Calculated properties

crystal & symmetry & system & functional & calculated minimum vertical band gap [eV] \\
\hline
Bi2STeI2 & Pm & - & HSE06+D3 & 2.193 \\
ZnBeTe2 & Pna2_1 & (010) facet, 12.4 Å thick film & HSE12 & 3.414 \\
ZnSrBaP2 & Cmc2_1 & (100) facet, 4.2 Å thick film & r2SCAN meta-GGA & 1.301 \\
fergusonite LuNbO4 & C2/c & - & sX-LDA & 5.253 \\
AuScBaTe3 & P2_1/m & (001) facet, 9.6 Å thick film & HSE06 hybrid DFT & 1.413 \\
PdN2O6 & P2_1/c & freestanding sheet, 2 ML & optB88-vdW & 1.533 \\
Cu2SiSe3 & Cc & (010) facet, 17.4 Å thick film & r2SCAN meta-GGA & 0.916 \\
KHgSe & - & (001) film, about 7 Å thick (on the ordered crystal's own axes), with Rb for the outermost K & DFT-LDA & 1.098 \\